Calculated properties

LaLuSc2O6 [Pm] by r2SCAN → average distance from the Sc site to its first coordination shell 2.173 Å